Simulation summary

According to DD-RSH-CAM, W on Ce's site in ceria (CeO2) [Fm-3m] (remark: spin-orbit coupling matters here, and is left out; less sure for a partly filled d or f shell; r2SCAN misplaces the host's 4f levels) has an ε(2+/+) − E_v of 3.51 eV and an E_c − ε(2+/+) of 1.63 eV. According to harmonic transition-state theory on rev-vdW-DF2, the reaction Al(iPr-amd)I2* → Al(iPr-amd)I* + I* on Al/Co-terminated CoAl(110) (iPr-amd: N,N'-diisopropylacetamidinate) (remark: this method missed its lab check on barriers; the program warned about an electronic state) has a common logarithm of the reaction probability per molecule striking the surface from the gas at 300 °C of 0.0. According to B2GP-PLYP-D3(BJ)//ωB97X-D3(BJ), the gas-phase dissociative electron attachment e⁻ + MeCH=NH → CH3CHN + H⁻ (parent molecule: ethanimine) (remark: not checked against measurements) has a 0 K thermochemical threshold energy of 3.23 eV. At the ωB97M-V//ωB97X-D3(BJ) level, gaseous ZnMe2(OMe2) (name: (dimethyl ether)dimethylzinc) (remark: not checked against measurements) shows an IE_v of 8.85 eV and an adiabatic IP of 7.96 eV. At the optB88-vdW//rev-vdW-DF2 level, CCHCH2CHC on the (111) surface of iridium (remark: the same calculation in rev-vdW-DF2 missed its lab check) shows a formation energy referenced to gas-phase CH4 and H2 of 3.92 eV. At the HSE06-D3(BJ)//r2SCAN+rVV10 level, the reaction O-H* + Ru(EtCp)2 → O-Ru(EtCp)* + EtCpH (Ru(EtCp)2 = bis(ethylcyclopentadienyl)ruthenium) at a full inhibitor layer of ethanol (bound by EtOH + OH* → C2H5O* + H2O; 4.1 per nm²), less one molecule per cell, on a-TiO2 with a surface OH coverage of 4.1 per nm² (surface cell area 1.46 nm²) (remark: not checked against measurements; one patch of a glass that a learned potential made) shows a reaction energy with the products still adsorbed, referenced to the separated reactants of 0.71 eV. At the r2SCAN level, an O atom (bonded to 1 In, 1 Ga and 2 Zn; 3.10 Å from the defect) at interstitial H (charge -1; as a hydroxyl; nearest metals Ga at 2.6 Å, Zn at 2.6 Å, Zn at 2.7 Å, In at 3.0 Å and Ga at 3.2 Å) in glassy InGaZnO4 (remark: not checked against measurements; a learned potential made the glass; it may ionize in a larger cell; metals trap two of the electrons, and in HSE06 such forms are almost never as stable as charge +1; includes a lasting rearrangement of the glass; without the cell's charged background, about 0.2 eV higher per unit of positive charge; with the core hole its sign may differ) shows an O 1s binding energy shift in the initial-state approximation, relative to the O mean in the pristine film of -0.24 eV and an O 1s binding energy shift without final-state effects, relative to the same atom in the absence of the defect of -0.33 eV. According to a collision-limit estimate on CCSD(T)//PBE0-D3(BJ), the gas-phase reaction TaMe3 → TaMe2 + Me (remark: not checked against measurements; a ground state's spin is unsure) has a log10 of the upper-bound first-order rate constant (s⁻¹) in the high-pressure limit at 200 °C of -16.5, a log10 of the upper-bound first-order rate constant (s⁻¹) in the high-pressure limit at 300 °C of -10.6 and a log10 of the upper-bound first-order rate constant (s⁻¹) in the high-pressure limit at 400 °C of -6.5.